Computed values

Compound	Case	Method	Remark	Vertical absorption energy for exciting a valence band electron to the defect at charge +6 [eV]
baddeleyite-type HfO$_{2}$	nitrogen substituting for oxygen, at the O site with 3 Hf neighbors (average distance 2.08 Å), spin moment 1 μB in the +6 charge state and 0 μB in the +5 charge state, with the +5 charge state in a metastable structure	DD-r2SCAN	it has rearranged away from the named sites; an unsure charge correction; the host also self-traps holes; such values missed their lab check	2.80